DFT results

Q: What does GGA-PBEsol give for YTi2Co2 (I4/mmm)?
A: The formation energy is -0.32 eV/atom.

Task: estimate the PET-MAD-S 1.6 (machine-learned potential) result for Bi3SbAsSe2 (P-1).
Answer: formation energy -0.14 eV/atom

Task: estimate the optPBE-vdW result for ZrTiPd (I4mm) (remark: doubtful: it includes the strain energy of another functional's geometry).
Answer: formation energy -0.45 eV/atom

Q: What does HSE give for SnZnHg2S4 (P-42m)?
A: The formation energy is -0.34 eV/atom.

Q: What does MS2 give for Zr2TiSiO8 (Pm) (remark: doubtful: it includes the strain energy of another functional's geometry)?
A: The formation energy is -2.99 eV/atom.

Task: estimate the GGA-PBEsol result for Fe5S4 (I4/m).
Answer: formation energy -0.46 eV/atom

Q: What does PET-OMat-S (machine-learned potential) give for Zr4SiC2P (P-6m2)?
A: The formation energy is -0.97 eV/atom.

Q: What does PET-OMat-S (machine-learned potential) give for CeY2Cd9 (Immm)?
A: The formation energy is -0.26 eV/atom.

Q: What does DFT-LDA give for TiSiC2 (P3m1) (remark: doubtful: it includes the strain energy of another functional's geometry)?
A: The formation energy is -0.09 eV/atom.

Task: estimate the PET-OMAD-S (machine-learned potential) result for La2Rh5B4 (Fmmm).
Answer: formation energy -0.70 eV/atom

Task: estimate the GGA-PBEsol result for cubic Mg3N2.
Answer: formation energy -0.81 eV/atom
As measured, it has a formation enthalpy of -461.8 kJ/mol (298 K).

Q: What does r²SCAN+rVV10 give for Zr2Ti4NbN7 (Immm) (remark: doubtful: it includes the strain energy of another functional's geometry)?
A: The formation energy is -1.87 eV/atom.